Calculated properties

Na₂BiSbSe₄ (No. 14) by r²SCAN, of the electrons alone, at long wavelengths → RI 3.050, optical birefringence 0.891
ScRh₂In (No. 225), (1 1 1)-oriented surface by r²SCAN → work function φ 3.1 eV
LiBa₂GaP₂H₂ (No. 115), (1 1 2)-oriented surface by r²SCAN → ionization potential (IP) 3.9 eV
LiNi₆O₇ (No. 148) by r²SCAN → rigidity modulus 93 GPa, Young modulus 241 GPa
Zn4MoO5 (P42/mmc), temperature: 300 by Boltzmann equation in r²SCAN+U (remark: without scattering by spins) → κ_l,avg at T = 300 K from r²SCAN+U 22.5 W/m·K, smallest principal value of the lattice thermal conductivity tensor at 300 K from the Boltzmann transport equation with r²SCAN+U 19.77 W/m·K, ratio of maximum to minimum directional lattice thermal conductivity at 300 K from the Boltzmann transport equation with r2SCAN+U 1.21
nitrogen trifluoride (NF₃) (No. 160), (21-31)-oriented surface by r²SCAN+rVV10 → surface formation energy 0.1 J/m²
SrMgZnTeO₆ (No. 147), temperature: 300 by Boltzmann equation in PET-MAD, on a structure that the potential relaxed and DFT didn't → relative weight of the Wigner coherence term in κ_lat at 300 K (BTE with an ML interatomic potential) 11.79 %, fractional four-phonon scattering rate Γ_4/Γ_tot of heat-carrying phonons at 300 K from the Boltzmann transport equation (BTE) using an ML interatomic potential 10.0 %, MFP below which phonons contribute 50% of κ_lat at 300 K (ML potential, BTE) 17.9 nm, a-axis lattice thermal conductivity at 300 K (BTE, machine-learned potential) 3.68 W/m·K, MLIP-BTE κ_l ∥ b at 300 K 3.68 W/m·K, MLIP-based BTE lattice thermal conductivity along c at 300 K 2.10 W/m·K
aluminum monotelluride (AlTe) (No. 164) by HSE06 → theoretical min. direct gap 2.19 eV, theoretical band gap with SOC 1.44 eV
NaGaSi₇P₂ (No. 11), temperature: 300 by Boltzmann equation in r²SCAN → isotropic average of the lattice thermal conductivity tensor at 300 K (Boltzmann transport, r2SCAN meta-GGA) 8.21 W/m·K, r2SCAN phonon thermal conductivity κ_ph in the direction of poorest heat conduction at 300 K 2.24 W/m·K, ratio of the largest to the smallest principal lattice thermal conductivity at 300 K calculated with r2SCAN 5.8, mean fractional phonon linewidth ⟨Γ/ω⟩ at T = 300 K from r²SCAN 0.8 %, fraction of the phonon thermal conductivity carried by interband tunneling at 300 K (r2SCAN BTE) 3.38 %
palladium diarsenide (PdAs₂) (No. 15), temperature: 300 by r²SCAN → maximum directional lattice thermal conductivity at 300 K from the Boltzmann transport equation with r2SCAN 28.52 W/m·K, r2SCAN-BTE orientationally averaged lattice thermal conductivity at 300 K in the isotopically pure limit 22.05 W/m·K, r2SCAN BTE 4ph share of heat-carrying phonon scattering at T = 300 K 11.0 %, phonon mean free path at which the normalized cumulative κ_L reaches 0.5 (BTE with r2SCAN, T = 300 K) 134.5 nm, κ_ph,a (300 K, r2SCAN BTE) 15.93 W/m·K, lattice thermal conductivity along the b axis at 300 K (BTE, r2SCAN) 24.98 W/m·K
Ni₆TiO₈ (No. 225) by r²SCAN+U+rVV10 → ΔH_f -1.6 eV/atom
Mg₂Pd (No. 180) by r²SCAN → ΔH_f -0.5 eV/atom
cadmium pertechnetate (CdTc₂O₈) (No. 164) by optB86b-vdW → density ρ 4.22 g/cm³, formation energy with respect to competing phases -108 meV atom⁻¹
GeSbTe (No. 52), temperature: 600, bands: hse06, carriers: electrons, doping: 19 by r²SCAN's bands fitted to HSE06's (with spin-orbit coupling) → input bandgap (HSE06+SOC) 0.61 eV
Mg₃Ga₉O₁₆ (No. 115) by r²SCAN → ΔH_f -2.2 eV/atom
Ho₄Sb₃ (No. 139), (0 0 1)-oriented surface by PBEsol → surface formation energy 0.7 J/m²
PdPtBe₄ (No. 31), spin-orbit: if heavy by the Boltzmann equation for a metal (on r²SCAN's electron-phonon coupling, with PBEsol's spin-orbit correction) → phonon contribution to the electrical resistivity at 300 K 18.59 micro-ohm cm, r2SCAN electron-phonon resistivity at 300 K in the lowest-resistivity direction, including any SOC correction 11.86 micro-ohm cm, ratio of worst-direction to best-direction resistivity in r2SCAN, after any SOC correction 2.99, conduction-electron mean free path at 300 K calculated with r2SCAN plus any correction for spin-orbit interaction 8.2 nm, electron transport relaxation time τ_tr at 300 K (Drude model, r2SCAN, incl. any SOC correction) 9.5 fs, ρ(300 K) for 8 nm × 8 nm wire (r2SCAN, SOC-corrected where applicable) 20.2 micro-ohm cm
Mn3Co3Sb4Te2 (P-3m1), double counting: fixed, bands: r2scan, kelvin: 600, wavelength: 5000 by r²SCAN+DMFT at 600 K with no U on the anions and a fixed double counting → E_g from paramagnetic DMFT optics 0.0 eV, R(5000 nm) from DMFT 82 %, α(5000 nm) from DMFT 24.8 per μm, optical spectral weight ratio SW_DMFT/SW_band (0.5 eV cutoff) 69 %, solar-weighted absorptance of a smooth, flat surface from dynamical mean-field theory 46 %, DMFT-calculated visible light transmission (VLT) through a 10 nm metal layer 26 %
K2GeH2 (P-1) by r²SCAN, from the optical spectrum → ħω_p (Drude) 2.17 eV
PtSbAs (No. 198) by r²SCAN+rVV10 → net magnetization 0.0 μB per atom
K2HfReO6 (Fm-3m) by r²SCAN+rVV10 → density ρ 7.08 g/cm³, cohesive energy per atom 5.93 eV/atom, density of states at the Fermi level 0.224 per eV per atom
B2 LuIr (No. 221) by r²SCAN → density ρ 16.43 g/cm³, formation energy with respect to competing phases -99 meV atom⁻¹, cohesive energy per atom 6.74 eV/atom, density of states at the Fermi level 0.31 per eV per atom
monoclinic tridymite (silica) (No. 9) by r²SCAN → optical dielectric constant 2.16, min ω_opt(Γ) 24 cm-1, maximum zone-center phonon frequency with LO-TO splitting 1275 cm-1, average frequency of the IR-active modes 543 cm-1 [observed: SiO2 (phase not stated): electronic permittivity = 2.3 (square of refractive index)]
Cd₂AuAlS₄ (No. 121) by r²SCAN, without spin-orbit coupling, over all directions → average electron effective mass 0.19 mₑ
chalcopyrite MgSnSb₂ by r²SCAN+rVV10 → rigidity modulus 18 GPa, Young modulus 47 GPa
YInSe₂ (No. 166), temperature: 600, bands: hse06, carriers: holes, doping: 19 by r²SCAN's bands fitted to HSE06's (with spin-orbit coupling) → input bandgap (HSE06+SOC) 1.15 eV
TiNiP (No. 62), (1 1 2)-oriented surface, NSP calculation by r²SCAN → work function φ 4.4 eV
BeSi₂O₅ (No. 62) by r²SCAN with the gap of HSE06, with independent particles → highest principal refractive index n_max (λ → ∞) 1.68, oscillator energy in the single-oscillator model of refractive index dispersion 15.3 eV
Ba₃Sr₃Ag₄Te₁₄ (No. 147), (10-12)-oriented surface by r²SCAN+rVV10 → surface formation energy 0.5 J/m²
La₂Cu₂O₅ (No. 33) by r²SCAN+U → ΔH_f -2.4 eV/atom
Sn₂Te₃ (No. 166), spin-orbit: if heavy by Eliashberg theory (on r²SCAN's linear response, with PBEsol's spin-orbit correction) (remark: relaxed again to a c axis 6% longer than its try's) → superconducting T_c within the isotropic approximation to Eliashberg theory 2.8 K, superconducting transition temperature from anisotropic Eliashberg theory in r2SCAN, including any correction for spin-orbit coupling 3.0 K, electron-phonon coupling constant 0.83, linear specific heat coefficient γ_el (r2SCAN, incl. any SOC correction) 11.40 mJ/(mol K²)
CuVO₃ (No. 167) by r²SCAN → ΔH_f -1.8 eV/atom